Simulation summary

| Formula | Symmetry | System | Functional | Phonon frequency below which 50% of the heat is carried for a grain size of 100 nm [1/cm] | Phonon frequency below which 90% of the heat is carried for a grain size of 100 nm [1/cm] |
|---|---|---|---|---|---|
| Y₄Zr₃O₁₂ | P1 | for T = 600 K | DFT-r2SCAN | 66 | 252 |
| AlCrO₃ | R3̄ | for T = 600 K | r²SCAN+U | 168 | 391 |
| CaCuN | P4₂/mmc | for T = 300 K | DFT-r2SCAN | 130 | 247 |
| PrPS | Pnma | at 600 K | DFT-r2SCAN | 71 | 150 |
| KPrF₄ | Pnma | for T = 600 K | DFT-r2SCAN | 60 | 156 |
| tetragonal palladium(II) fluoride | - | for T = 300 K | DFT-r2SCAN | 82 | 158 |
| RbBe₂P₃O₁₀ | C2/c | for T = 600 K | DFT-r2SCAN | 100 | 496 |
| GeP₂S₆ | R3 | for T = 600 K | r²SCAN+rVV10 | 60 | 97 |
| Ba2Mn2As2O | C2/m | at 600 K | DFT-r2SCAN | 53 | 111 |
| SrBe₂N₂ | I4/mcm | for T = 300 K | DFT-r2SCAN | 293 | 570 |
| lithium neodymium tetraphosphate | C2/c | for T = 300 K | DFT-r2SCAN | 62 | 268 |
| La₃BeCrS₇ | P6₃ | for T = 300 K | DFT-r2SCAN | 47 | 171 |
| MgZrCl₆ | P3̄1c | for T = 300 K | r²SCAN+rVV10 | 45 | 88 |
| Ni3PtO2(BO3)2 | C2/m | at 300 K | r²SCAN+U | 117 | 223 |
| In2AlAsSe3 | Cm | at 600 K | r²SCAN+rVV10 | 44 | 98 |
| PrMnGeO₅ | P1̄ | for T = 300 K | r²SCAN+U | 72 | 281 |